| Compound | Case | Functional | Remark | Result |
|---|---|---|---|---|
| zinc-blende InP | Mn interstitial | r2SCAN+rVV10 | - | net atomic charge of Mn from Bader analysis, defect charge state +2 0.98 e; net atomic charge of Mn from Bader analysis, defect charge state +1 0.77 e |
| reaction Ru(tmm)(CO)3* → Ru(CH2C(CH)CH2)(CO)3* + H* on Ru(0001) precovered with 3.8 NH per nm² | 1.59 nm² cell, tmm: trimethylenemethane | harmonic transition-state theory on rev-vdW-DF2 | this method missed its lab check on clean surfaces' barriers; an adsorbed state may be short-lived; may be too fast, as any rise to the separated fragments isn't counted | log10 of the forward rate constant in s⁻¹ at 200 °C 10.1; log10 of the forward rate constant in s⁻¹ at 300 °C 10.5; log10 of the forward rate constant in s⁻¹ at 400 °C 10.9 |